Simulation summary

Crystal & Space group & Functional & Remark & Magnetic moment per atom [Bohr magnetons per atom] \\
\hline
cubic NaCu7Sb8F48 & Fm-3m, cubic & r2SCAN meta-GGA & the magnetic order is undecided & 0.00 \\